First-principles data

cubic Sc₂O₃ (space group Ia3̄, cubic), Mg–vacancy defect pair (Mg(Sc)–V(Sc)), most favourable atomic arrangement for each defect charge | HSE06 (remark: not checked against measurements) | relaxation volume (charge -1, Fermi level at the valence band top) 2.5 Å³ | relaxation volume (charge -1, Fermi level at the conduction band bottom) 1.2 Å³
CoSi (space group P2₁3, cubic), S interstitial (Sᵢ), lowest-energy site, S coordinated by 3 Co and 2 Si, host Si pushed off lattice sites | r²SCAN (remark: rough, from a coarse k-mesh) | relaxation volume 22.5 Å³
zircon-type HfSiO₄, Al–Si defect pair (Al(Si)–Si(Hf)), most favourable atomic arrangement for each defect charge | r²SCAN (remark: the pair may not be bound; not checked against measurements) | relaxation volume (charge -3, Fermi level at the valence band top) 17.0 Å³ | relaxation volume (charge -3, Fermi level at the conduction band bottom) 5.1 Å³ | slope of the formation energy with tensile biaxial strain in the (001) plane (charge -3, Fermi level at the valence band top) -239 meV/% | slope of the formation energy with tensile strain under uniaxial stress along [100] (charge -3, Fermi level at the valence band top, minimum over orientations) -119 meV/% | slope of the formation energy with tensile strain under uniaxial stress along [100] (charge -3, Fermi level at the valence band top, maximum over orientations) -108 meV/%
α-Al₂O₃ (space group R3̄c, rhombohedral), C–La defect pair (C(Al)–La(Al)), most favourable atomic arrangement for each defect charge | r²SCAN (remark: not checked against measurements) | relaxation volume (charge 0) 20.1 Å³
low quartz (SiO₂), C–Ga defect pair (C(O)–Ga(Si)), most favourable atomic arrangement for each defect charge | r²SCAN (remark: not checked against measurements) | relaxation volume (charge -1, Fermi level at the valence band top) 20.6 Å³ | relaxation volume (charge -1, Fermi level at the conduction band bottom) 5.6 Å³
Si₂N₂O (space group Cmc2₁, orthorhombic), F–F defect pair (F(O)–F(O)), most favourable atomic arrangement for each defect charge | r²SCAN (remark: not checked against measurements) | relaxation volume (charge 0) -4.3 Å³ | slope of the formation energy with tensile biaxial strain in the (001) plane (charge 0) 144 meV/% | slope of the formation energy with tensile strain under uniaxial stress along [100] (charge 0) 136 meV/%
2H-AlN, C–Zr defect pair (C(N)–Zr(Al)), most favourable atomic arrangement for each defect charge | DD-r2SCAN (remark: not checked against measurements) | relaxation volume (charge 0) 11.7 Å³ | slope of the formation energy with tensile biaxial strain in the (001) plane (charge 0) -346 meV/% | slope of the formation energy with tensile strain under uniaxial stress along [100] (charge 0) -123 meV/%
ZB InP, Mg–Si defect pair (Mg(In)–Si(In)), most favourable atomic arrangement for each defect charge | DD-r2SCAN | relaxation volume (charge 0) -19.4 Å³ | slope of the formation energy with tensile biaxial strain in the (001) plane (charge 0, minimum over orientations) 69 meV/% | slope of the formation energy with tensile biaxial strain in the (001) plane (charge 0, maximum over orientations) 83 meV/% | slope of the formation energy with tensile strain under uniaxial stress along [110] (charge 0, minimum over orientations) 31 meV/% | slope of the formation energy with tensile strain under uniaxial stress along [110] (charge 0, maximum over orientations) 41 meV/%
monoclinic HfO₂ (space group P2₁/c, monoclinic), Nb–Sn defect pair (Nb(Hf)–Sn(Hf)), most favourable atomic arrangement for each defect charge | HSE06 (remark: not checked against measurements) | relaxation volume (charge -2, Fermi level at the valence band top) 12.6 Å³ | relaxation volume (charge -2, Fermi level at the conduction band bottom) 12.5 Å³
hexagonal GeO₂, S-for-O substitution (S(O)), most favourable atomic arrangement for each defect charge | r²SCAN (remark: not checked against measurements) | relaxation volume (charge 0) 18.4 Å³ | slope of the formation energy with tensile biaxial strain in the (001) plane (charge 0) -65 meV/% | slope of the formation energy with tensile strain under uniaxial stress along [100] (charge 0, minimum over orientations) -50 meV/% | slope of the formation energy with tensile strain under uniaxial stress along [100] (charge 0, maximum over orientations) -8 meV/%
rhombohedral LaAlO₃, Hf–vacancy defect pair (Hf(Al)–V(La)), most favourable atomic arrangement for each defect charge | r²SCAN (remark: rough, as the host's stress is far from linear; not checked against measurements) | relaxation volume (charge -2, Fermi level at the valence band top) 13.3 Å³ | relaxation volume (charge -2, Fermi level at the conduction band bottom) 15.2 Å³ | slope of the formation energy with tensile biaxial strain in the (001) plane (charge -2, Fermi level at the valence band top) -220 meV/% | slope of the formation energy with tensile strain under uniaxial stress along [100] (charge -2, Fermi level at the valence band top, minimum over orientations) -87 meV/% | slope of the formation energy with tensile strain under uniaxial stress along [100] (charge -2, Fermi level at the valence band top, maximum over orientations) -24 meV/%
3C-SiC (space group F4̄3m, cubic), Se–vacancy defect pair (Se(Si)–V(Si)), in the lowest-energy configuration along its migration path | HSE06 (remark: not checked against measurements) | relaxation volume (charge +1, Fermi level at the valence band top) -5.9 Å³ | relaxation volume (charge +1, Fermi level at the conduction band bottom) -6.3 Å³